Compound & Symmetry & Case & Method & Remark & Result \\
\hline
one adsorbed Ir atom at an A-type step (square microfacet) of Ir(111) with an alternating Ir–W step edge & - & - & transition-state theory on PBEsol with r2SCAN+rVV10's prefactor & the same calculation in r2SCAN+rVV10 missed its lab check on barriers; the added element's arrangement is assumed; the prefactor is assumed, and may be tenfold off & single-path rate of adatom descent at the step via atomic exchange at 25 °C 220 s⁻¹; single-path rate of adatom descent at the step via atomic exchange at 100 °C 23000 s⁻¹; single-path rate of adatom descent at the step via atomic exchange at 250 °C 4.6e+06 s⁻¹; single-path rate of adatom descent at the step via atomic exchange at 400 °C 8.8e+07 s⁻¹ \\
gas-phase reaction W(CH3)6 → W(CH3)5 + CH3 & - & - & ωB97M(2)//PBE0-D3(BJ) & - & reaction enthalpy Δ$_{r}$H at T = 298 K 164.9 kJ mol⁻¹ \\
gaseous Si(vinyl)Cl2⁺ & - & singlet, cation of: dichloro(vinyl)silicon & ωB97X-D3(BJ) & - & net Hirshfeld charge on the Si atom 0.62 e; Hirshfeld charge on the vinyl group 0.20 e; Hirshfeld charge q(Cl) per atom 0.09 e \\
pseudomorphic Cu/Pt(110) & - & - & rev-vdW-DF2 & the same calculation in r2SCAN+rVV10 missed its lab check on wetting & layer 1 addition energy per atom, relative to the equilibrium bulk metal (negative: wets) -0.53 eV; layer-resolved formation energy per atom, ML 2, relative to unstrained bulk metal 0.19 eV; change in surface free energy from the first ML at 0 K, with the metal chemical potential set to the bulk metal -0.77 J/m2; first-layer binding energy per atom with respect to isolated gas-phase atoms (positive if bound) 4.13 eV; burial energy per atom of the first monolayer, below the substrate's top layer 0.33 eV \\
ruthenium metal (Ru) & No. 194 & interstitial phosphorus, lowest-energy site, P coordinated by 6 Ru, P from PH$_{3}$ with H$_{2}$ released & r2SCAN+rVV10 on rescaled r2SCAN geometries & not checked against measurements; the small cell strains the interstitial, raising its energy & solution energy E$_{sol}$ excluding zero-point energy 3.32 eV; solution energy including r2SCAN zero-point energy 3.17 eV \\
adatom-roughened RuSi(110) (CsCl prototype, host atoms on random lattice sites, θ = 0.5 ML) & - & 2 structures sampled and averaged, surface repeat unit of 96 Å² & LAK + Boltzmann transport & the same calculation in r2SCAN missed its lab check on pure metals; a wider cell would probably scatter more & diffuse scattering fraction 1 - p (0 for specular scattering) 0.581; thickness-normalized surface resistivity contribution, Δρ·t per surface, thick film, current-direction average 18.77 μΩ cm nm; dρ/d(1/t) per surface in the thick-film limit, J ∥ [001] 17.33 μΩ cm nm; dρ/d(1/t) per surface in the thick-film limit, J ∥ [1$\bar{1}$0] 20.22 μΩ cm nm \\
B3 aluminum arsenide & - & lithium replacing aluminum, dopant-favourable growth limit, (Δμ_Li, Δμ_Al) = (-1.14, -1.23) eV with respect to the elements & r2SCAN with HSE06 band edges & not checked against measurements & defect formation energy of the -2 charge state for E$_{F}$ at the valence band edge 3.54 eV; formation energy for E$_{F}$ in the middle of the band gap 1.45 eV \\
interstitial O in amorphous In-Ga-Zn oxide (In:Ga:Zn = 2:1:2) & - & at a site where it rests at charge 0 as a peroxide ion, with O bonded to Ga at 1.93 Å, In at 2.32 Å, In at 2.50 Å, and O bonded to Ga at 1.99 Å, Zn at 2.05 Å & DD-PBE0 & a learned potential made the glass; not checked against measurements, and a related check on crystals missed; one site in one model; includes a lasting rearrangement of the glass & transition level (0/−2) below E$_{c}$ 1.04 eV; transition level (0/−2) above E$_{v}$ 2.05 eV \\